Calculated properties

With DFT (PBEsol), we obtain for Hf5Au3 (space group P4/mmm) a mass density of 15.73 g cm⁻³, a mean nearest-neighbour distance of 2.923 Å, a cell length a of 3.208 Å, a unit-cell edge length c of 15.22 Å and a d_avg (Hf site to first-shell neighbours) of 3.119 Å.